We ran r2SCAN with spin–orbit coupling on C16H16BrF3O2 (space group P21, No. 4) and found that its VB spin splitting is 0.00 meV and its conduction-band spin splitting is 1 meV.

When Se3Sr4Te (space group P2/c, No. 13) is calculated with r2SCAN with spin–orbit coupling, the VB spin splitting is 0.00 meV, the linear spin-splitting coefficient for holes is 0.00 eV Å, the conduction-band spin splitting is 0.00 meV and the linear spin-splitting coefficient of the conduction band is 0.00 eV Å.

We ran r2SCAN with spin–orbit coupling on bismuth orthogermanate (Bi4Ge3O12) (space group I-43d, No. 220) and found that its VB spin splitting is 0.00 meV and its conduction-band spin splitting is 33 meV.

When Fr2TlGaF6 (space group Fm-3m) is calculated with r2SCAN with spin–orbit coupling, the VB spin splitting is 0.00 meV, the linear spin-splitting coefficient for holes is 0.00 eV Å, the conduction-band spin splitting is 0.00 meV and the linear spin-splitting coefficient of the conduction band is 0.00 eV Å.

We ran r2SCAN with spin–orbit coupling on Cs2H4Hg2Pd (space group I4/mmm, No. 139) and found that its VB spin splitting is 0.00 meV, its linear spin-splitting coefficient for holes is 0.00 eV Å, its conduction-band spin splitting is 0.00 meV and its linear spin-splitting coefficient of the conduction band is 0.00 eV Å.

We ran r2SCAN with spin–orbit coupling on C13H4O2S5 (space group P-1, No. 2) and found that its VB spin splitting is 0.00 meV, its linear spin-splitting coefficient for holes is 0.00 eV Å, its conduction-band spin splitting is 0.00 meV and its linear spin-splitting coefficient of the conduction band is 0.00 eV Å.

We ran r2SCAN with spin–orbit coupling on C14H8Br2O2 (space group P21212, No. 18) and found that its VB spin splitting is 0.00 meV and its conduction-band spin splitting is 0.00 meV.

When RbLiBeF4 (space group P63) is calculated with r2SCAN with spin–orbit coupling, the VB spin splitting is 21 meV and the conduction-band spin splitting is 0.00 meV.

We ran r2SCAN with spin–orbit coupling on Cs2TlCd2Cl7 (space group I4/mmm) and found that its VB spin splitting is 0.00 meV, its linear spin-splitting coefficient for holes is 0.00 eV Å, its conduction-band spin splitting is 0.00 meV and its linear spin-splitting coefficient of the conduction band is 0.00 eV Å.

When HISeTl2 (space group P21/m, No. 11) is calculated with r2SCAN with spin–orbit coupling, the VB spin splitting is 0.00 meV, the linear spin-splitting coefficient for holes is 0.00 eV Å, the conduction-band spin splitting is 0.00 meV and the linear spin-splitting coefficient of the conduction band is 0.00 eV Å.

When BaLaAlTe4 (space group P21/m) is calculated with r2SCAN with spin–orbit coupling, the VB spin splitting is 0.00 meV, the linear spin-splitting coefficient for holes is 0.00 eV Å, the conduction-band spin splitting is 0.00 meV and the linear spin-splitting coefficient of the conduction band is 0.00 eV Å.

When dilead trioxide (Pb2O3) (space group Pmn21, No. 31) is calculated with r2SCAN with spin–orbit coupling, the VB spin splitting is 2 meV, the conduction-band spin splitting is 0.00 meV and the linear spin-splitting coefficient of the conduction band is 0.09 eV Å.

We ran r2SCAN with spin–orbit coupling on Ga3Ru (space group P42/mnm, No. 136) and found that its VB spin splitting is 0.00 meV, its linear spin-splitting coefficient for holes is 0.00 eV Å, its conduction-band spin splitting is 0.00 meV and its linear spin-splitting coefficient of the conduction band is 0.00 eV Å.

We ran r2SCAN with spin–orbit coupling on Ca(OH)Br (space group C2/m) and found that its VB spin splitting is 0.00 meV, its linear spin-splitting coefficient for holes is 0.00 eV Å, its conduction-band spin splitting is 0.00 meV and its linear spin-splitting coefficient of the conduction band is 0.00 eV Å.

We ran r2SCAN with spin–orbit coupling on BaCuNaO2 (space group P2/c, No. 13) and found that its VB spin splitting is 0.00 meV, its linear spin-splitting coefficient for holes is 0.00 eV Å, its conduction-band spin splitting is 0.00 meV and its linear spin-splitting coefficient of the conduction band is 0.00 eV Å.

When CsMgScSe3 (space group P21/m, No. 11) is calculated with r2SCAN with spin–orbit coupling, the VB spin splitting is 0.00 meV, the linear spin-splitting coefficient for holes is 0.00 eV Å, the conduction-band spin splitting is 0.00 meV and the linear spin-splitting coefficient of the conduction band is 0.00 eV Å.

We ran r2SCAN with spin–orbit coupling on Ba2NaNpO6 (space group Fm-3m, No. 225) and found that its VB spin splitting is 0.00 meV, its linear spin-splitting coefficient for holes is 0.00 eV Å, its conduction-band spin splitting is 0.00 meV and its linear spin-splitting coefficient of the conduction band is 0.00 eV Å.

We ran r2SCAN with spin–orbit coupling on O8RbSe2Y (space group P-3m1, No. 164) and found that its VB spin splitting is 0.00 meV, its linear spin-splitting coefficient for holes is 0.00 eV Å, its conduction-band spin splitting is 0.00 meV and its linear spin-splitting coefficient of the conduction band is 0.00 eV Å.

When BaHf4O24P6 (space group R-3, No. 148) is calculated with r2SCAN with spin–orbit coupling, the VB spin splitting is 0.00 meV, the linear spin-splitting coefficient for holes is 0.00 eV Å, the conduction-band spin splitting is 0.00 meV and the linear spin-splitting coefficient of the conduction band is 0.00 eV Å.

When C3H5ClN4O4 (space group P21/c) is calculated with r2SCAN with spin–orbit coupling, the VB spin splitting is 0.00 meV, the linear spin-splitting coefficient for holes is 0.00 eV Å, the conduction-band spin splitting is 0.00 meV and the linear spin-splitting coefficient of the conduction band is 0.00 eV Å.

When C6H6S6 (space group P21/c, No. 14) is calculated with r2SCAN with spin–orbit coupling, the VB spin splitting is 0.00 meV, the linear spin-splitting coefficient for holes is 0.00 eV Å, the conduction-band spin splitting is 0.00 meV and the linear spin-splitting coefficient of the conduction band is 0.00 eV Å.

We ran r2SCAN with spin–orbit coupling on BrCl6CuFr2 (space group I4/mmm, No. 139) and found that its VB spin splitting is 0.00 meV, its linear spin-splitting coefficient for holes is 0.00 eV Å, its conduction-band spin splitting is 0.00 meV and its linear spin-splitting coefficient of the conduction band is 0.00 eV Å.

When Sr2GeP2 (space group P21/c) is calculated with r2SCAN with spin–orbit coupling, the VB spin splitting is 0.00 meV, the linear spin-splitting coefficient for holes is 0.00 eV Å, the conduction-band spin splitting is 0.00 meV and the linear spin-splitting coefficient of the conduction band is 0.00 eV Å.

When Ba2O7Ta2 (space group C2/m, No. 12) is calculated with r2SCAN with spin–orbit coupling, the VB spin splitting is 0.00 meV, the linear spin-splitting coefficient for holes is 0.00 eV Å, the conduction-band spin splitting is 0.00 meV and the linear spin-splitting coefficient of the conduction band is 0.00 eV Å.

When C5H8NO8PSr2 (space group P-1, No. 2) is calculated with r2SCAN with spin–orbit coupling, the VB spin splitting is 0.00 meV, the linear spin-splitting coefficient for holes is 0.00 eV Å, the conduction-band spin splitting is 0.00 meV and the linear spin-splitting coefficient of the conduction band is 0.00 eV Å.

When C10H15As5Cu2FeI2 (space group P-1, No. 2) is calculated with r2SCAN with spin–orbit coupling, the VB spin splitting is 0.00 meV, the linear spin-splitting coefficient for holes is 0.00 eV Å, the conduction-band spin splitting is 0.00 meV and the linear spin-splitting coefficient of the conduction band is 0.00 eV Å.

When C13H17Cl2NO (space group P21, No. 4) is calculated with r2SCAN with spin–orbit coupling, the VB spin splitting is 4 meV and the conduction-band spin splitting is 0.00 meV.

When Br4CdHg (space group P-4m2, No. 115) is calculated with r2SCAN with spin–orbit coupling, the VB spin splitting is 5 meV, the linear spin-splitting coefficient for holes is 0.17 eV Å, the conduction-band spin splitting is 0.00 meV and the linear spin-splitting coefficient of the conduction band is 0.08 eV Å.

We ran r2SCAN with spin–orbit coupling on Au(SeO3)Cl (space group P-1) and found that its VB spin splitting is 0.00 meV, its linear spin-splitting coefficient for holes is 0.00 eV Å, its conduction-band spin splitting is 0.00 meV and its linear spin-splitting coefficient of the conduction band is 0.00 eV Å.

When C8H24N4O20P4 (space group P-1, No. 2) is calculated with r2SCAN with spin–orbit coupling, the VB spin splitting is 0.00 meV, the linear spin-splitting coefficient for holes is 0.00 eV Å, the conduction-band spin splitting is 0.00 meV and the linear spin-splitting coefficient of the conduction band is 0.00 eV Å.

When tungsten(IV) sulfide (WS2) (space group P-6m2, No. 187) is calculated with r2SCAN with spin–orbit coupling, the VB spin splitting is 0.00 meV and the conduction-band spin splitting is 42 meV.

When O8SiSrV2 (space group P-3, No. 147) is calculated with r2SCAN with spin–orbit coupling, the VB spin splitting is 0.00 meV, the linear spin-splitting coefficient for holes is 0.00 eV Å, the conduction-band spin splitting is 0.00 meV and the linear spin-splitting coefficient of the conduction band is 0.00 eV Å.